Computed values

cubic YbPd2Sn in Fm-3m by r²SCAN → net magnetization 0.10 μB/atom
NbPd5Al in P4/mmm by r²SCAN → net magnetization 0.05 μB/atom
trigonal Sr3Mn2IrO9 in P-3m1 by r2SCAN+U → net magnetization 0.33 μB/atom
triclinic PbOsF6 in P-1 by r²SCAN → net magnetization 0.00 μB/atom